DFT results

| Compound | Space group | System | Functional | Remark | Result |
|---|---|---|---|---|---|
| monoclinic O$_2$Zr | - | substitutional Cd impurity at the Zr site (CdZr), 1/8 substitution | mBEEF | - | total magnetization of the cell 2 μB; maximum local spin moment 0.491 μB |
| CdCN2 | R-3m | (10-10) surface, 6.1 Å film | r2SCAN+D3(BJ) | - | surface energy per unit area 0.93 J/m2 |
| tetragonal Au$_5$Ti$_3$ | P4/mmm | (110) facet, 7.2 Å thin film | r²SCAN | - | total magnetic moment per atom 0.46 μB per atom |
| tetragonal Ag$_4$Au | I4/mmm | (101) facet, 8.5 Å thin film | PBEsol | - | calculated bandgap energy 0.00 eV |
| tetragonal Pt$_5$Ti$_4$Zn | P4/mmm | (110) facet, 7.9 Å thin film | PBEsol | - | E$_{vac}$ − E$_F$ 4.51 eV |
| monoclinic Cd$_5$S$_2$Se$_3$ | Cm | neutral vacancy on the Se sublattice (VSe) (site 1 of 3), relative to the pure elements, supercell of 30 atoms | HSE06 | - | energy of formation 3.06 eV |
| Ba2Ag2SeTeF2 | P4mm | Br substituting for Se, 1 in 4 | PBEsol | - | substitution energy 0.54 eV |
| tetragonal PRh$_3$Y | I4mm | - | PET-OMAD-S (machine-learned potential) | - | B$_0$ 175 GPa |
| GdRu4Sn6 | I-42m | Sb substituting for Sn (site 1 of 2), 16.7% Sb | HSEsol | doubtful: the average over energy may be far from the value at the Fermi level itself, and can even change the other way | DOS within ~0.4 eV of E$_F$ 0.104 states/eV per atom |
| tetragonal IrW | P4/mmm | (110) facet, 11.7 Å thin film | GAM | - | E$_{vac}$ − E$_F$ 4.56 eV |
| tetragonal Mg$_3$Pt$_4$Zn | I4/mmm | neutral Mg on the Zn site (MgZn), supercell of 32 atoms | HSE06 | - | DOS within ~0.4 eV of E$_F$ 0.200 states/eV per atom |
| tetragonal AgBiSTe | P4/nmm | (100) facet, 7.0 Å thin film | r²SCAN | - | avg. NN distance r$_{NN}$ 2.729 Å; height difference between the highest and lowest nuclei in the film 5.223 Å; shortest interatomic distance d$_{min}$ 2.557 Å |